{"formula": "Sn2Si4CGe5", "sg": "P1", "case": "neutral Ge interstitial, 24-atom cell, from the pure elements", "xc": "PET-OMAD-S (machine-learned potential)", "defect formation energy [eV]": 2.65}
{"formula": "MgZnSiO4", "sg": "I212121, #24", "case": "neutral missing silicon atom, 28-atom cell, chemical potentials of the pure elements", "xc": "PBEsol", "defect formation energy [eV]": 14.69}
{"formula": "In3GaO6", "sg": "R3", "case": "neutral In vacancy (site 1 of 3), 40-atom cell, from the pure elements", "xc": "SevenNet-l3i5 (machine-learned potential)", "defect formation energy [eV]": 7.87}
{"formula": "In4O3Te3", "sg": "P1, #1", "case": "neutral missing indium atom (site 3 of 4), 30-atom cell, chemical potentials of the pure elements", "xc": "PBEsol", "remark": "doubtful: it relaxed to a cell whose proportions differ from the given one's by over 8%", "defect formation energy [eV]": 2.26}
{"formula": "Sc3In2AlN6", "sg": "P3m1", "case": "neutral In vacancy (site 2 of 2), 36-atom cell, from the pure elements", "xc": "PBE", "defect formation energy [eV]": 6.05}
{"formula": "W2Mo2S3Se5", "sg": "Pm, #6", "case": "neutral missing selenium atom (site 2 of 5), 24-atom cell, chemical potentials of the pure elements", "xc": "PET-OMAD-S+D3(BJ) (machine-learned potential)", "defect formation energy [eV]": 3.13}
{"formula": "Ti2HfCN2", "sg": "Imm2, #44", "case": "neutral missing titanium atom (site 2 of 2), 30-atom cell, chemical potentials of the pure elements", "xc": "r2SCAN", "defect formation energy [eV]": 4.28}
{"formula": "Cd3SSeTe", "sg": "P3m1", "case": "neutral Cd interstitial, 24-atom cell, from the pure elements", "xc": "PBE", "defect formation energy [eV]": 1.83}
{"formula": "ScGaN2", "sg": "Cm, #8", "case": "neutral oxygen interstitial, +1% biaxial (11-20) strain, 32-atom supercell, elemental reference states", "xc": "r2SCAN", "remark": "doubtful: it includes the strain energy of another functional's geometry", "defect formation energy [eV]": -0.74}
{"formula": "LaIBr", "sg": "P-6m2, #187", "case": "neutral missing iodine atom, 24-atom cell, chemical potentials of the pure elements", "xc": "PBE+D3(BJ)", "defect formation energy [eV]": 3.59}
{"formula": "Hf2SSeTe2", "sg": "P3m1, #156", "case": "neutral fluorine interstitial, 24-atom cell, chemical potentials of the pure elements", "xc": "PET-MAD-S 1.6 (machine-learned potential)", "remark": "doubtful: it includes the strain energy of another functional's geometry", "defect formation energy [eV]": -2.50}
{"formula": "Hf2TaC3", "sg": "P-3m1, #164", "case": "neutral missing carbon atom (next to 6 Hf), 24-atom cell, chemical potentials of the pure elements", "xc": "PBEsol", "defect formation energy [eV]": 1.35}
{"formula": "2H-molybdenum diselenide", "case": "neutral molybdenum interstitial, Se-rich limit, 24-atom supercell", "xc": "LDA", "remark": "doubtful: it includes the strain energy of another functional's geometry", "defect formation energy [eV]": 4.80}
{"formula": "FeB-type hafnium monosilicide", "case": "neutral silicon interstitial, Hf-rich limit, 32-atom supercell", "xc": "r2SCAN", "defect formation energy [eV]": 6.44}
{"formula": "NdB6 (neodymium hexaboride)", "sg": "Pm-3m, #221", "case": "neutral missing boron atom, B-rich limit, 28-atom supercell", "xc": "MACE-MPA-0 (machine-learned potential)", "defect formation energy [eV]": 2.49}
{"formula": "Ta3NbC4", "sg": "Cmmm", "case": "neutral C vacancy (next to 1 Nb and 5 Ta), 32-atom cell, from the pure elements", "xc": "PBE", "defect formation energy [eV]": 0.47}
{"formula": "TiTaAl6", "sg": "Cmmm, #65", "case": "neutral titanium-on-aluminum antisite defect (site 3 of 3), biaxially strained by +1.5% in the (001) plane (tetragonal {110}), cell of 32 atoms, relative to the elemental phases", "xc": "PET-OMAD-S (machine-learned potential)", "defect formation energy [eV]": 0.41}
{"formula": "SnBiSbTe4", "case": "neutral missing tellurium atom (next to 3 Sb and 3 Sn) in a sheet, 28-atom cell, chemical potentials of the pure elements", "xc": "PBEsol", "defect formation energy [eV]": 1.97}
{"formula": "NiWO4 (nickel(II) tungstate)", "sg": "P2/c, #13", "case": "neutral missing nickel atom, 24-atom cell, chemical potentials of the pure elements", "xc": "PBEsol", "remark": "not the ground state", "defect formation energy [eV]": 2.37}
{"formula": "GaAl2AsSb2", "sg": "Cm, #8", "case": "neutral gallium-on-antimony antisite defect, 30-atom cell, chemical potentials of the pure elements", "xc": "PBE+D3", "remark": "doubtful: it includes the strain energy of another functional's geometry", "defect formation energy [eV]": 1.76}
{"formula": "AlGaN2", "sg": "P-4m2, #115", "case": "neutral missing aluminum atom, 32-atom cell, chemical potentials of the pure elements", "xc": "MACE-MPA-0 (machine-learned potential)", "remark": "doubtful: the cell, or its vacuum, may be too small for this result", "defect formation energy [eV]": 8.16}
{"formula": "MoSSe", "sg": "P-6m2, #187", "case": "neutral missing sulfur atom, 24-atom cell, chemical potentials of the pure elements", "xc": "PBE", "remark": "doubtful: it includes the strain energy of another functional's geometry", "defect formation energy [eV]": 3.29}
{"formula": "Ti5Se4", "sg": "I4/m, #87", "case": "neutral selenium interstitial, Ti-rich limit, 27-atom supercell", "xc": "PBE", "defect formation energy [eV]": 5.28}
{"formula": "TiNiSi4", "sg": "R-3m, #166", "case": "neutral silicon-on-titanium antisite defect, 24-atom cell, chemical potentials of the pure elements", "xc": "PBEsol", "defect formation energy [eV]": 3.22}